Calculated properties

Within GGA-PBEsol, Cd3SnS3Se in R3m (remark: without LO-TO splitting) is found to have a maximum zone-center phonon frequency (no LO-TO splitting) of 247 cm-1.
NaRhTe2 in P-3m1 was studied in PET-OMat-S (machine-learned potential), where its compression modulus equals 47 GPa.
Within r²SCAN, Na3Ag3As2 in R-3m is found to have a m_h* (harmonic average over directions) of 0.295 m_e and an ω_max(Γ) of the simulation cell of 256.3 cm-1.
Within vdW-DF2, La4Ga2N in I4/mmm (remark: doubtful: it relaxed to a cell whose proportions differ from the given one's by over 8%) is found to have a formation energy per atom of -0.7 eV/atom.